Computed values

ωB97X-D3(BJ) run on the gas-phase silylation WOF4 + SiHCl3 → WO(SiCl3)F3 + HF finished: W-Si distance (new bond in the first product) = 2.56 Å, W-Si Mayer bond order (new bond in the first product) = 0.85, Hirshfeld charge on the W in the first product = 0.81 e, H-F distance (new bond in the second product) = 0.93 Å, H-F Mayer bond order (new bond in the second product) = 0.97